DFT results

| compound | system | functional | remark | result |
|---|---|---|---|---|
| bare GaN(10-10) | surface N atom (bonded to 3 Ga, and to B of the adsorbate; level with the adsorbate-free surface's top heavy atom) beside reacted BCl3 (split into BCl2 (on N) and Cl (on Ga)), coverage 1.01 per nm² | HSE06 ΔSCF on r2SCAN+rVV10 geometries | its lab check passed, but had no case like this; other products may be lower | E$_{B}$(N 1s) (adsorbate-free surface E$_{vac}$ = 0, calibrated to one experimental line) 403.01 eV; XPS chemical shift of N 1s from the substrate component 1.22 eV |
| a free-standing (112) film of 8 cation layers cut from tetragonal (P42/nmc) HfO2 | indexed on a 3.6 × 3.6 × 5.2 Å cell, at +1.5% biaxial strain, bare | r2SCAN+rVV10 | not checked against measurements | total energy of the uncleaved crystal at matching strain relative to that of undeformed monoclinic bulk (space group P21/c) 141.5 meV per cation |
| clean rutile TiO$_{2}$(110) | surface O atom (bonded to 3 Ti, and to Hf of the adsorbate; 1.1 Å below the adsorbate-free surface's top heavy atom) beside the adsorbed product of the step HfCl4 → HfCl3* + Cl*, adsorption density 0.87 nm⁻² | r2SCAN ΔSCF on r2SCAN+rVV10 geometries | its lab check passed, but had no case like this; the product may have lower forms | E$_{B}$(O 1s) (adsorbate-free surface E$_{vac}$ = 0, calibrated to one experimental line) 536.23 eV; XPS chemical shift of O 1s from the substrate component 0.18 eV; initial-state term of ΔE$_{B}$(O 1s) relative to the substrate line 0.03 eV; final-state relaxation term in BE(O 1s) − BE(substrate O 1s) 0.15 eV |
| beta-silicon nitride | Si vacancy, spin-polarized, total moment 1 μB at charge state -1 and 0 μB at charge state -2 | DFT-r2SCAN | from an extrapolated curve; such values missed their lab check | Franck–Condon relaxation energy in charge state -1 after a vertical transition from charge state -2 0.48 eV; Huang-Rhys parameter for charge state -1, from the relaxed geometry of charge state -2 7.2 |